DFT results

Y3WN5 [R-3m]
functional: r2SCAN
volume: 14 A^3/atom